DFT results

PBEsol gives CsRbK4Te2H2 (I4/mmm) (-4.5% uniaxial strain along [110], other dimensions held) an energy relative to the unstrained cell of 7.367 meV/atom and a uniaxial stress, positive in tension of -1.713 GPa. PBEsol gives Si₅C₃Ge₂ (I4̄m2) (+1.6% equibiaxial strain in (001), other strain components zero) (remark: doubtful) an energy relative to the unstrained cell of 6.259 meV/atom. rigid-ion Morse (force field) gives orthorhombic tridymite (SiO₂) (C222₁) (+2% equibiaxial strain in (100), other strain components zero) an energy relative to the unstrained cell of 3.946 meV/atom and a mean in-plane stress, positive in tension of 2.139 GPa. SCAN predicts that PtCoO₂ (platinum cobalt oxide) (R3̄m) (under biaxial strain of +2.4% in the (0001) plane) has an energy relative to the unstrained cell of 16.88 meV/atom and a mean in-plane stress, positive in tension of 10.86 GPa. PBEsol gives Cs₂PtF₄Cl₂ (I4/mmm) ([001] axis strained uniaxially by +2%) an energy relative to the unstrained cell of 0.354 meV/atom and a uniaxial stress, positive in tension of 0.247 GPa. SCAN+rVV10 gives SrCaS₂ (strontium calcium sulfide) (R3̄m) (under biaxial strain of +3% in the (101̄0) plane) an energy relative to the unstrained cell of 16.19 meV/atom and a mean in-plane stress, positive in tension of 3.268 GPa. PET-MAD-S 1.6+D3(BJ) (machine-learned potential) gives SbS2 (C2/m) (+1% biaxial strain in the (001) plane) an energy relative to the unstrained cell of 1.237 meV/atom and a mean in-plane stress, positive in tension of 0.842 GPa. PBEsol predicts that Ge3Si (P-4m2) (-1.5% uniaxial strain along [001]) has an energy relative to the unstrained cell of 1.524 meV/atom and a uniaxial stress, positive in tension of -1.458 GPa. LDA predicts that Li₂ClI (I4̄2d) (+3% equibiaxial strain in (001), other strain components zero) has an energy relative to the unstrained cell of 5.811 meV/atom and a mean in-plane stress, positive in tension of 1.172 GPa. r2SCAN gives Ca3Cd2Cu2As4 (P-3m1) (-2.25% biaxial strain in the (11-20) plane, other dimensions held) an energy relative to the unstrained cell of 10.65 meV/atom and a mean in-plane stress, positive in tension of -3.680 GPa. r2SCAN gives HgIn₄Sb₄S (R3m) ([11̄00] axis strained uniaxially by -1%) an energy relative to the unstrained cell of 0.506 meV/atom and a uniaxial stress, positive in tension of -0.501 GPa. PET-OMat-S (machine-learned potential) gives CuCrO₂ (copper chromium oxide) (Cmcm) ([100] axis strained uniaxially by +3%) (remark: doubtful) an energy relative to the unstrained cell of 5.770 meV/atom and a uniaxial stress, positive in tension of 5.526 GPa.